At the DFT-r2SCAN level, an O atom (bonded to 2 Ga and 1 Zn; to 3 Ga and 1 Zn without the defect; 3.59 Å from the defect) at an O vacancy (charge +2; the missing O was bonded to 2 Ga and 1 Zn; nearest metals Zn at 1.7 Å, Ga at 2.2 Å, Ga at 2.6 Å, Ga at 3.1 Å and Zn at 3.1 Å) in a-GaZnO (Ga:Zn = 2:1) (remark: not checked against measurements; a learned potential made the glass; includes a lasting rearrangement of the glass; without the cell's charged background, about 0.2 eV higher per unit of positive charge; with the core hole its sign may differ) shows an initial-state O 1s binding-energy shift (relative to its element's mean in the defect-free film) of -0.38 eV and an initial-state O 1s binding-energy shift (relative to the same atom without the defect) of -0.80 eV.